Task: estimate the optB88-vdW result for TiO2(B) (space group C2/m) (+2.4% biaxial strain in the (010) plane, other dimensions held) (remark: doubtful).
Answer: directional harmonic mean hole mass ⟨1/m$_{h}$*⟩⁻¹ 4.227 m_e
As measured, unstrained TiO2 (anatase, I41/amd) has a hole mass of 0.8 m_e.

Q: What does LDA give for rhombohedral Bi$_{2}$FeAlO$_{6}$ (space group R3, No. 146) (biaxial ε$_{∥}$ = -0.75%, (0001) plane) (remark: doubtful)?
A: The directional harmonic mean hole mass ⟨1/m$_{h}$*⟩⁻¹ is 4.649 m_e.

Q: What does GGA-PBE give for CdZn5O6 (space group Pmm2) (+0.8% biaxial strain in the (001) plane)?
A: The directional harmonic mean hole mass ⟨1/m$_{h}$*⟩⁻¹ is 0.237 m_e, the energy difference ΔE with respect to the unstrained lattice is 0.444 meV per atom and the average in-plane stress (σ$_{xx}$ + σ$_{yy}$)/2 (tensile > 0) is 0.711 GPa.

Task: estimate the r²SCAN+rVV10 result for a sheet of AgBP2S6.
Answer: directional harmonic mean hole mass ⟨1/m$_{h}$*⟩⁻¹ 0.821 m_e